Computed values

Crystal  Case  Functional  Remark  Mean ΔE_rxn from zero up to this coverage [eV]  Mean energy change of the reaction on going from 0.8 nm⁻² to this coverage [eV]
La2O3(0001) (hexagonal), starting from the bare surface, with 1.7 O per square nanometre exchanged for 2 Br apiece  reaction O(surface) + 2 HBr(g) → 2 Br(surface) + H2O(g), 1.20 nm² cell  r2SCAN+rVV10  not checked against measurements  -2.85  -2.85